* 2H-tungsten disulfide, (H_i + Va_W) complex, 2H, expt. lattice constants, q = -1, Cs defect symmetry: GGA-PBEsol (remark: the ground state's spin is unsure) bond length H-S (at the defect) 1.376 Å
* amorphous oxide with a metal composition of In:Ga:Zn = 5:1:3, O atom (bonded to 2 In, 1 Ga and 1 Zn; 3.10 Å from the defect) at an O vacancy with one H 3.8 Å away (charge -1; as H on metal; the missing O was bonded to 1 Ga and 2 Zn; the metals nearest to the vacant site are In at 1.6 Å, In at 1.8 Å, Zn at 1.9 Å, Zn at 3.5 Å and In at 3.6 Å): HSE06 on r2SCAN geometries (remark: such values missed their lab check; a learned potential made the glass; it may ionize in a larger cell; metals trap two of the electrons, and in HSE06 such forms are almost never as stable as charge +1) quadrupole coupling C_Q of ¹⁷O 1.98 MHz
* N substituting for O at the 180° domain wall on (010) in ferroelectric orthorhombic (Pca2_1) Hf0.5Zr0.5O2, with the tetragonal pattern kept and the polar layers in register, cations ordered in planes that alternate along c, at -1% biaxial strain across the polar axis, charge -1, defect at (0.25, 0.75, 0.25) of the non-polar parent's cell, 3-fold O site, one defect per 53 Å² of wall, wall moving with oxygen staying in its cation tetrahedron: HSE06 on r2SCAN+rVV10 geometries (remark: not checked against measurements) barrier for the same area of wall without the defect 0.094 eV
* monoclinic zirconium dioxide, (Ta_Zr + La_Zr) complex, charge +1, spin 1/2, about C1 symmetry, nucleus: O with 3 Zr at 2.06 to 2.16 Å, 2.79 Å from the atom with the most spin: DD-PBE0 on HSE06 geometries (remark: a lower, rearranged state exists) isotropic ¹⁷O hyperfine coupling a -3.58 MHz, axial ¹⁷O hyperfine coupling b (A∥ = a + 2b) -3.95 MHz, net spin on the atom (in its Voronoi cell) 0.022 electrons
* am-HfO2 with a surface F concentration of 6.7 at./nm², Hf atom (bonded to 3 N and 5 C, and to F of the surface) of intact adsorbed HfCp(NMe2)3, adsorption density 0.84 nm⁻²: r2SCAN+rVV10 (remark: one small patch, and a learned potential made the glass; the surface is metastable, as it has a lower form) shortest bond length Hf-N 2.08 Å, longest bond length Hf-N 2.26 Å, shortest bond length Hf-C 2.51 Å, longest bond length Hf-C 2.58 Å, bond length Hf-F (to the surface) 2.24 Å, height above the adsorbate-free surface's top heavy atom 0.1 Å
* bare Al(111), ordered monolayer of the carboxylic acid C9H18O2 (R-COOH → RCOO* + ½ H2, R = octyl), 4.15 molecules per nm², 2 per cell: BEEF-vdW on rev-vdW-DF2 geometries (remark: this kind of calculation missed its lab check; such changes were mostly too negative; a thicker slab binds a little more weakly) change in work function on coating -1.58 eV
* the reaction CH3OH* → CH3O* + H* on Ru(0001) precovered with 5.9 Cl per nm², 1.02 nm² cell: harmonic transition-state theory on r2SCAN+rVV10//rev-vdW-DF2 (remark: the same calculation in rev-vdW-DF2 missed its lab check on clean surfaces' barriers; any barrier to entering the layer is left out) log10 of the reaction probability per collision from the gas (300 °C, if the layer doesn't block it) -2.3
* intermediate complex in the ligand exchange WH3(O)Cl + BH3 → WH4(O) + BH2Cl in the gas phase, 2S+1 = 1, both reactant-side and product-side bonds present: ωB97M-V//ωB97X-D3(BJ) (remark: not checked against measurements) enthalpy at 298 K relative to the separated reactants -96.5 kJ/mol
* the reaction Hf(HN(CH3)2)(N(CH3)2)2(NH2)* → Hf(N(CH3)2)2(NH2)* + HN(CH3)2* on Hf/N-terminated HfN(100): RPBE//rev-vdW-DF2 (remark: this method puts whole depositions too far uphill) reaction energy (each species adsorbed separately) 0.08 eV
* rutile TiO2 with 1 La for Ti and 1 V for Ti in 16 formula units, lowest arrangement found, stress-free, space group P1, the ideal rutile cell's axes a ≤ b: DFT-LDA (remark: not checked against measurements; the rutile cell is partly reconstructed; the rutile cell can't hold a distortion that may lower it; undoped rutile TiO2 comes out much too soft; includes local shifts around the defects) mean polar displacement of Ti along a 0.008 Å, mean polar displacement of Ti along b 0.026 Å, mean polar displacement of Ti along c 0.020 Å
* amorphous In-Ga-Zn oxide (In:Ga:Zn = 1:4:1), O atom (bonded to 2 Ga and 1 Zn; 3.04 Å from the defect) at an O vacancy (charge 0; the missing O was bonded to 1 In, 2 Ga and 1 Zn; nearest metals Ga at 1.5 Å, Zn at 1.8 Å, In at 2.3 Å, Ga at 2.8 Å and Zn at 3.1 Å): HSE06 on r2SCAN geometries (remark: such values missed their lab check; a learned potential made the glass) quadrupole coupling C_Q of ¹⁷O 5.52 MHz
* amorphous Ga-Zn oxide (Ga:Zn = 1:5), O atom (neighbours Ga at 1.94 Å (which has 3 O), Zn at 1.99 Å (4 O), Zn at 2.04 Å (4 O), Zn at 2.05 Å (4 O); 3.47 Å from the defect) at an O vacancy holding one H (charge -1; as H on metal; the missing O was bonded to 1 Ga and 3 Zn; nearest metals Ga at 1.6 Å, Zn at 1.7 Å, Zn at 2.1 Å, Zn at 2.2 Å and Zn at 3.0 Å): LAK ΔSCF on r2SCAN geometries (remark: not checked against measurements; a learned potential made the glass; it may ionize in a larger cell; metals trap two of the electrons, and in HSE06 such forms are almost never as stable as charge +1; without the cell's charged background, about 0.2 eV higher per unit of positive charge) core-level O 1s binding-energy shift (relative to its element's mean in the defect-free film) -0.12 eV